Within BEEF-vdW, As3GeRh6Sr in P-6m2, #187 is found to have an average DOS within approximately ±0.4 eV of the Fermi level of 0.472 states/eV per atom.
Mo on the Nb site (Mo_Nb) in CNb2 in Pbcn, #60 (1 in every 16 substituted) was studied in hybrid DFT (HSE06), where its average DOS within approximately ±0.4 eV of the Fermi level equals 0.299 states/eV per atom.
Within r²SCAN+rVV10+SOC, AuIn3La3Pt2 in P-62m, #189 is found to have an average DOS within approximately ±0.4 eV of the Fermi level of 0.571 states/eV per atom.
Ni2AgAl3 in P4/mmm was studied in hybrid DFT (HSE06), where its average DOS within approximately ±0.4 eV of the Fermi level equals 0.253 states/eV per atom.
AuCuNi2 in I-4m2, #119 was studied in N12, where its average DOS within approximately ±0.4 eV of the Fermi level equals 1.457 states/eV per atom, its spin polarization P close to the Fermi level equals -15.47 % and its max. atomic spin moment m_s equals 0.174 μB.
Within DFT (PBEsol), a neutral vacant Sn site (Va_Sn) (10-fold site) in Sn4Ti6Zr in R-3m, #166 (cell size N_atoms = 33) is found to have an average DOS within approximately ±0.4 eV of the Fermi level of 1.093 states/eV per atom.
Within DFT (r2SCAN), a neutral vacant Ti site (Va_Ti) (8-fold site) in In3Ti5 in P63/mcm, #193 (cell size N_atoms = 32) is found to have an average DOS within approximately ±0.4 eV of the Fermi level of 1.173 states/eV per atom.
A neutral Te-on-Sc antisite (next to 3 As and 3 Te) in Sc3As2Te in P63/mmc (48-atom cell) was studied in TM, where its average DOS within approximately ±0.4 eV of the Fermi level equals 0.330 states/eV per atom.
Within DFT (r2SCAN), a neutral Cu vacancy (site 1 of 3) in Au3Cu5 in Cmmm (32-atom cell) is found to have an average DOS within approximately ±0.4 eV of the Fermi level of 0.272 states/eV per atom.
Within hybrid DFT (HSE06), Mo substituting for Bi in La2BiO2 in I4/mmm (1 in 5) is found to have an average DOS within approximately ±0.4 eV of the Fermi level of 0.039 states/eV per atom, a spin polarization P close to the Fermi level of 45.06 %, a net spin magnetization integrated over the cell of 4 μB and a max. atomic spin moment m_s of 3.799 μB.
Within hybrid DFT (HSE06), BaCu2InS4 in I-42m, #121 is found to have an average DOS within approximately ±0.4 eV of the Fermi level of 0.277 states/eV per atom.
Within DFT (PBEsol), a neutral Ge vacancy in Co3Ga2Ge in Cmmm (24-atom cell) is found to have an average DOS within approximately ±0.4 eV of the Fermi level of 0.663 states/eV per atom, a spin polarization P close to the Fermi level of 2.13 % and a max. atomic spin moment m_s of 0.045 μB.
A neutral Pd vacancy (site 1 of 2) in CaYPd6 in P-6m2 (24-atom cell) was studied in r²SCAN+SOC, where its average DOS within approximately ±0.4 eV of the Fermi level equals 0.565 states/eV per atom.
Within DFT (PBEsol), BaBiO6SnSr in F-43m, #216 is found to have an average DOS within approximately ±0.4 eV of the Fermi level of 0.105 states/eV per atom and a highest Γ-point phonon frequency of the simulation cell of 672.4 cm⁻¹.
Au substituting for Pt in PtCoO2 in R-3m (1 in 7) was studied in DFT (PBEsol) (remark: doubtful: the average over energy may be far from the value at the Fermi level itself, and can even change the other way), where its average DOS within approximately ±0.4 eV of the Fermi level equals 0.281 states/eV per atom.
Se5Sn4 in I4/m, #87 was studied in revTPSS, where its average DOS within approximately ±0.4 eV of the Fermi level equals 0.457 states/eV per atom.
Within HISS, a neutral vacant Ta site (Va_Ta) (site 3 of 3) in S7SeTa3W in Cm, #8 (cell size N_atoms = 36) is found to have an average DOS within approximately ±0.4 eV of the Fermi level of 0.417 states/eV per atom.
Within hybrid DFT (HSE06), As substituting for Bi (8-fold site) in CuHf2Bi3 in P-4m2 (1 in 12) is found to have an average DOS within approximately ±0.4 eV of the Fermi level of 0.397 states/eV per atom.
Within BEEF-vdW, a neutral H interstitial defect (H_i) in CuGa5O8 in F-43m, #216 (cell size N_atoms = 28) is found to have an average DOS within approximately ±0.4 eV of the Fermi level of 0.056 states/eV per atom, a net spin magnetization integrated over the cell of 0.001 μB and a max. atomic spin moment m_s of 0.000 μB.
Within vdW-DF2, Au substituting for Ag in K3Ag2F7 in Ccce (1 in 4) is found to have an average DOS within approximately ±0.4 eV of the Fermi level of 0.240 states/eV per atom.
Within DFT-LDA, a neutral vacant Fe site (Va_Fe) in AlFe4Si3 in P4/mmm, #123 (cell size N_atoms = 32) is found to have an average DOS within approximately ±0.4 eV of the Fermi level of 0.598 states/eV per atom.
Within hybrid DFT (HSE06), Sc substituting for Hf in Hf2V3Fe in R-3m (1 in 8) is found to have an average DOS within approximately ±0.4 eV of the Fermi level of 0.772 states/eV per atom.
Within MS1, Hg on the Zn site (Hg_Zn) (next to 6 Pd and 8 Zn) in Pd2Zn3 in R-3m, #166 (1 in every 21 substituted) (remark: doubtful) is found to have an average DOS within approximately ±0.4 eV of the Fermi level of 0.218 states/eV per atom.
A neutral Co vacancy in RuCo2PtAl4 in R-3m (32-atom cell) was studied in mBEEF, where its average DOS within approximately ±0.4 eV of the Fermi level equals 0.338 states/eV per atom.
Within HSE12s, neutral Mg on the Zn site (Mg_Zn) in Ba3Mg4Zn4 in I-42m, #121 (cell size N_atoms = 33) is found to have an average DOS within approximately ±0.4 eV of the Fermi level of 0.713 states/eV per atom.
Al9NbTa2 in I4/mmm, #139 was studied in DFT (PBEsol), where its average DOS within approximately ±0.4 eV of the Fermi level equals 0.182 states/eV per atom.
Within HSE12s, Mg substituting for In in Ag5In in R3m (1 in 4) (remark: doubtful) is found to have an average DOS within approximately ±0.4 eV of the Fermi level of 0.244 states/eV per atom.
Within GFN1-xTB (tight binding), a neutral C vacancy (site 1 of 9) in Ge5Si2C9 in Pm (32-atom cell) is found to have an average DOS within approximately ±0.4 eV of the Fermi level of 0.200 states/eV per atom.
Within rev-vdW-DF2, neutral interstitial Ag (Ag_i) in Ag12Ba in C2/m, #12 (cell size N_atoms = 26) is found to have an average DOS within approximately ±0.4 eV of the Fermi level of 0.285 states/eV per atom.
Within DFT (PBEsol), Sb on the P site (Sb_P) in PRhTa in Pnma, #62 (1 in every 8 substituted) is found to have an average DOS within approximately ±0.4 eV of the Fermi level of 0.536 states/eV per atom.
Within DFT (PBEsol), V5Cu in C2/m is found to have an average DOS within approximately ±0.4 eV of the Fermi level of 1.191 states/eV per atom.
Within DFT (r2SCAN), Ta3GaC2 in P63/mmc is found to have an average DOS within approximately ±0.4 eV of the Fermi level of 0.202 states/eV per atom.